| Compound | Case | Theory | Remark | E_a from the adsorbed state [eV] | E_TS − E_separated reactants [eV] | E_b,rev [eV] |
|---|---|---|---|---|---|---|
| α-quartz SiO2(0001) with 9.7 geminal silanols per nm² | etch step (*O)2SiF2 + HCOOH(g) → (*O)SiF2(OCHO) + *OH (HCOOH breaking the Si-O back bond), 1.44 nm² cell | r2SCAN+rVV10 | this method missed its lab check on barriers | 1.80 | 1.02 | 0.45 |